Compound  Case  Method  Remark  Log10 of the uptake rate on Cu(111) over that on HfO2 (150 °C)  Log10 of the uptake rate on Cu(111) over that on HfO2 (250 °C)  Log10 of the uptake rate on Cu(111) over that on HfO2 (350 °C)
clean Cu(111) compared with amorphous HfO2 with an OH density of 6.7 nm⁻²  initial uptake of (cyclopentadienyl)tris(dimethylamido)hafnium after the inhibitor butylphosphonic acid (100 Pa; a layer with a one-molecule gap in each cell wherever it stays), P_prec = 10 Pa  transition-state theory on rev-vdW-DF2//r2SCAN+rVV10 (no better than guessing on published processes)  this method missed its lab check on sticking probabilities; first steps on ideal surfaces, not a film's selectivity; one patch of a glass that a learned potential made; this approach missed its lab check on selectivity; uptake on Cu(111) is rough; uptake on HfO2 is rough  -22.9  -17.7  -14.1